HSE06 + spin-orbit coupling run on Sr6TiO8 (Fm-3m), holes finished: Seebeck coefficient at 300 K (doping 1e+18 per cm³) = 750 μV/K, Seebeck coefficient at 300 K (doping 1e+19 per cm³) = 551 μV/K, Seebeck coefficient at 300 K (doping 1e+20 per cm³) = 354 μV/K, Seebeck coefficient at 300 K (doping 1e+21 per cm³) = 162 μV/K
r2SCAN with HSE06 band edges run on monoclinic Zr3O3N2 (Cm, #8), O_N, Wyck. 2a, frac. coords. 0.56 0 0.36, most defect-favoring growth limit (remark: further charges may be stable) finished: formation energy with Fermi level in mid gap = -0.50 eV
r2SCAN + spin-orbit coupling run on orthorhombic Co2Rh3 (Immm, #71) finished: magnetic anisotropy constant = 0.42 MJ/m³, magnetic anisotropy energy = 0.083 meV per magnetic atom
r2SCAN+rVV10 run on monoclinic K2SnBi2 (C2/m, #12) finished: states at Fermi level with spin-orbit coupling = 0.09 per eV per atom
r2SCAN with HSE06 band edges run on triclinic sodium orthogermanate (Na4GeO4) (P-1, #2), Sb_Ge, at the defect's most favorable μ limit finished: formation energy with Fermi level in mid gap = 0.22 eV
HSE06 + spin-orbit coupling run on monoclinic Li2SnS3 (C2/c, #15), free holes finished: Seebeck coefficient at 300 K (doping 1e+21 per cm³) = 114 μV/K
r2SCAN + spin-orbit coupling run on Sr2Ca2Bi2Se (I4/mmm), electrons (remark: The undoped crystal's own electrons and holes change the coefficient by 10 μV/K or more up to 10¹⁸ per cm³ at 900 K, and the second set's often at heavier doping and lower temperature too. Those values hang on the gap, and on giving electrons and holes the same relaxation time. r2SCAN usually makes a gap too narrow. HSE06 gives these bands a gap of 0.48 eV) finished: highest power factor over relaxation time (with a coefficient of at least 100 microvolt per K, 600 K) = 15 ×10¹⁰ W/(m K² s)
r2SCAN meta-GGA run on tetragonal Mg4IrPd3 (P4/mmm, #123), Mössbauer hyperfine parameters of 193Ir finished: quadrupole splitting (Ir) = -0.12 mm/s
r2SCAN meta-GGA run on orthorhombic Nb5Ru6Au (Immm, #71) finished: field gradient Vzz (Au) = -6.20 ×10²¹ V/m², field gradient's asymmetry (Au) = 0.89, quadrupole coupling size (Au) = 81.9 MHz, highest NQR line (Au) = 46.1 MHz
r2SCAN meta-GGA run on Y2Ir3AuSi4 (P-4m2) finished: field gradient Vzz (Au) = 8.73 ×10²¹ V/m², field gradient's asymmetry (Au) = 0.00, quadrupole coupling size (Au) = 116 MHz, highest NQR line (Au) = 57.8 MHz
DD-RSH-CAM run on stannite CuZn2InS4, Cu_Zn finished: transition level above valence band (+1/0) = 0.57 eV, transition level below conduction band (+1/0) = 2.13 eV, transition level above valence band (0/-1) = 1.61 eV, transition level below conduction band (0/-1) = 1.10 eV
r2SCAN+rVV10 run on Mo(110)/LiTaO3(11−20) stack (remark: this method failed a lab check: a work of adhesion's change between two substrates) finished: work of separation = 1.99 J/m², work of adhesion (at most twice the metal's surface energy) = 1.99 J/m², contact angle = 114 degrees
r2SCAN+rVV10 run on tetragonal AgAl3As2Te2 (P-4m2, #115) finished: rms displacement along one axis at 0 K (Ag) = 0.054 Å, rms displacement along one axis at 0 K (Al) = 0.053 Å, rms displacement along one axis at 0 K (As) = 0.043 Å, rms displacement along one axis at 0 K (Te) = 0.042 Å
r2SCAN+rVV10 run on triclinic LiNp2I8 (P-1, #2) finished: mean Bader basin volume (Li) = 4.3 Å³, mean Bader basin volume (Np) = 22.3 Å³, mean Bader basin volume (I) = 51.9 Å³
r2SCAN with HSE06 band edges run on orthorhombic lithium metagermanate (Li2GeO3) (Cmc21, #36), Ge_i, at the defect's most favorable μ limit (remark: further charges may be stable) finished: formation energy with Fermi level in mid gap = 2.53 eV
r2SCAN with HSE06 band edges run on double perovskite Ba2CaTeO6, Ca_Ba, at the defect's most favorable μ limit finished: formation energy with Fermi level at valence band top (charge +1) = 0.31 eV, formation energy with Fermi level at valence band top (charge 0) = 0.96 eV
r2SCAN meta-GGA run on tetragonal Pd5AuP (P4/mmm, #123) finished: field gradient Vzz (Au) = 6.86 ×10²¹ V/m², field gradient's asymmetry (Au) = 0.00, quadrupole coupling size (Au) = 90.8 MHz, highest NQR line (Au) = 45.4 MHz
r2SCAN meta-GGA run on LaPt6B2 (P6/mmm) finished: field gradient Vzz (B) = -0.11 ×10²¹ V/m², quadrupole coupling size (B) = 0.112 MHz, highest NQR line (B) = 0.056 MHz
r2SCAN+rVV10 run on cubic CdTe(111)B/trigonal GaPO4(0001) finished: work of separation = 1.10 J/m², interface dipole = 0.72 eV
r2SCAN meta-GGA run on cubic ScCo2 (Fd-3m, #227) finished: highest phonon frequency = 321 cm-1
r2SCAN meta-GGA run on trigonal SrMgAu2Ge2 (P-3m1, #164) finished: field gradient Vzz (Au) = 23.0 ×10²¹ V/m², field gradient's asymmetry (Au) = 0.00
r2SCAN meta-GGA run on tetragonal Ba2InGa (P4/mmm, #123) finished: field gradient Vzz (In) = 0.14 ×10²¹ V/m²
r2SCAN+rVV10 and r2SCAN run on Bi(HSeO3)(SeO3) (Cc) finished: hole Frohlich coupling = 8.02
r2SCAN + spin-orbit coupling run on orthorhombic Sr2MgBi2 (Cmc21, #36) (remark: The undoped crystal's own electrons and holes change the coefficient by 10 μV/K or more up to 10¹⁸ per cm³ at 600 K and up to 10¹⁹ at 900 K, and the second set's often at heavier doping and lower temperature too. Those values hang on the gap, and on giving electrons and holes the same relaxation time. r2SCAN usually makes a gap too narrow. HSE06 gives these bands a gap of 0.47 eV) finished: undoped Seebeck coefficient (300 K) = -218 μV/K
r2SCAN meta-GGA run on orthorhombic Cu3Au2Zn3 (Pmmm, #47), Mössbauer hyperfine parameters of 197Au finished: quadrupole splitting (Au) = 0.63 mm/s, field gradient Vzz (Au) = 5.29 ×10²¹ V/m², field gradient's asymmetry (Au) = 0.91
GW (G₀W₀@HSE06) run on monoclinic Cd2Sn2SbAs3 (C2, #5) finished: computed least direct gap = 0.22 eV
r2SCAN+U shifted to the HSE06 gap run on monoclinic CaV4O6 (P21/m, #11) finished: refractive index at 589 nm = 1.03
r2SCAN + spin-orbit coupling run on hexagonal BaMn(CO3)F2 (P63/m, #176) finished: magnetic anisotropy constant = 0.043 MJ/m³, magnetic anisotropy energy = 0.028 meV per magnetic atom
r2SCAN meta-GGA run on orthorhombic ZrNbCr (Imma, #74) (remark: With all its spins parallel, the crystal lies 131 meV per spin above this order in r2SCAN, which is far less than in the model. So its spins don't follow the model, and none of these values can be relied on) finished: Neel temperature = 575 K, mean field temperature = 1120 K, Curie Weiss temperature = -1030 K, magnon bandwidth = 442 meV, fastest magnon speed = 140 km/s, slowest magnon speed = 85 km/s
r2SCAN meta-GGA run on ScRhPdPt (Pmmm) finished: field gradient Vzz (Pt) = -11.7 ×10²¹ V/m², field gradient's asymmetry (Pt) = 0.08
r2SCAN + spin-orbit coupling run on WMn2B (Cmcm) finished: magnetic anisotropy constant = 4.22 MJ/m³, magnetic anisotropy energy = 0.57 meV per magnetic atom
r2SCAN meta-GGA run on tetragonal Ir2WAl (P4/mmm, #123), Mössbauer hyperfine parameters of 193Ir finished: quadrupole splitting (Ir) = 1.64 mm/s, field gradient Vzz (Ir) = 10.6 ×10²¹ V/m², field gradient's asymmetry (Ir) = 0.00